First-principles data

hexagonal gallium nitride, pair made of a substitutional Al impurity at the Ga site and a substitutional Ca impurity at the Ga site, charge 0, spin 1/2, about C1 symmetry, nucleus: N with 4 Ga at 1.92 to 1.96 Å, 2.89 Å from the atom with the most spin by PBEsol on HSE06 geometries → ¹⁴N isotropic hyperfine coupling constant 2.00 MHz, axial part b of the ¹⁴N hyperfine interaction (A∥ = a_iso + 2b) 3.20 MHz, ¹⁴N NQCC 0.29 MHz, spin density integrated over the atom's Voronoi cell 0.060 electrons
hexagonal boron nitride, pair made of a substitutional Mg impurity at the B site and a substitutional O impurity at the N site, at the measured lattice, charge -1, spin 1/2, about Cs symmetry, nucleus: N with 3 B at 1.43 to 1.48 Å, 1.48 Å from the atom with the most spin, mean of 2 alike by PBEsol on HSE06 geometries → ¹⁴N isotropic hyperfine coupling constant 9.14 MHz, axial part b of the ¹⁴N hyperfine interaction (A∥ = a_iso + 2b) 1.70 MHz, ¹⁴N NQCC -0.48 MHz, spin density integrated over the atom's Voronoi cell 0.043 electrons
wurtzite aluminum nitride in P63mc, no. 186, pair made of a substitutional B impurity at the Al site and a N self-interstitial, charge 0, spin 1/2, about Cs symmetry, nucleus: N with 1 N at 1.36 Å and 3 Al at 1.88 to 1.94 Å, 1.36 Å from the atom with the most spin by r2SCAN on HSE06 geometries (remark: in a test radical the isotropic part was over 25% off the all-electron value) → ¹⁴N isotropic hyperfine coupling constant 12.3 MHz, axial part b of the ¹⁴N hyperfine interaction (A∥ = a_iso + 2b) 13.3 MHz